[SCAN] SiGe (P3m1): calculated smallest valence-to-conduction band gap at the same k-point = 0.563 eV
[CHGNet 0.3.0 (machine-learned potential)] fluorite-type AuGa₂: B0 = 71 GPa
[PBEsol] CuAl3 (C2/m), +2.4% uniaxial strain along [100] (remark: without LO-TO splitting): maximum zone-center phonon frequency (no LO-TO splitting) = 355 cm-1
[PET-OMat-S (machine-learned potential)] tetragonal TiNb₂N₃ (I4/mmm), uniaxial strain ε = -1% along [110]: cell volume per atom = 10.6 Å3/atom
[PET-OMAD-S (machine-learned potential)] Ge3Si3N8 (R3), -2.4% biaxial strain in the (0001) plane: cell volume per atom = 10.1 Å3/atom
[r2SCAN] tetragonal La₂ScAlO₆ (I4/m), with the lattice vectors of Lu₂ScAlO₆: hole effective mass mh* harmonically averaged over directions = 0.977 mₑ
[WC] tetragonal Mg₃ZnO₄ (P4/mmm): GH = 109.5 GPa, E_Hill = 269.0 GPa, ΔE (vs. Pm3̄m phase) = 2.70 meV/atom
[revPBE] monoclinic Pb₂Zn₂SSe₃ (Pm): calculated smallest valence-to-conduction band gap at the same k-point = 0.633 eV
[PW91] rhombohedral BiAlO₃ (R3m): CBM effective mass = 0.33 mₑ
[LDA] triclinic Mn₄Al₁₁, (100) biaxial strain, ε = +3.6% (remark: doubtful): largest local spin magnetic moment μ_spin = 2.235 μ_B
[LDA (VWN)] IrCo5 (C2/m), +1% uniaxial strain along [100]: density of states within about 0.2 eV of the Fermi energy = 1.468 states/eV per atom, spin polarisation near the Fermi level = -26.23 %, largest local spin magnetic moment μ_spin = 1.727 μ_B
[PBE] orthorhombic NbW (Cmmm): density of states within about 0.2 eV of the Fermi energy = 0.616 states/eV per atom, mean magnitude of the group velocity on the Fermi surface = 7.571 10⁵ m/s
[LDA] orthorhombic In₂GaSb₂Bi (Imm2), uniaxial strain ε = -1.5% along [001]: cell volume per atom = 32.9 Å3/atom
[PET-OMAD-S (machine-learned potential)] In3P2As (I-4m2): heat of formation = -0.20 eV/atom
[PBE] AgAlB4C4 (P2/m): average distance from the Al site to its 2 nearest neighbors = 2.093 Å
[r2SCAN+rVV10] trigonal Sn₂Mo₂SSe₇ (P3m1): density of states within about 0.4 eV of the Fermi energy = 0.399 states/eV per atom